Calculated properties

Formula, Symmetry, Case, Theory, Average DOS within approximately ±0.4 eV of the Fermi level [states/eV per atom]
AgCaGe, "P-62m, No. 189", "In_{Ag} center, 16.7% In substitution", PBEsol, 0.437